Computed values

formula; functional; remark; grain boundary formation energy [J m⁻²]
the Σ19 (532)[-111] symmetric tilt grain boundary in bcc Ta; GGA-PBEsol; "the same calculation in r2SCAN missed its lab check; may depend on the cell's size"; 1.040
symmetric [12̄10] tilt GB on the (101̄5) plane in hcp Zr; RPBE; "the same calculation in r2SCAN missed its lab check; may depend on the cell's size"; 0.677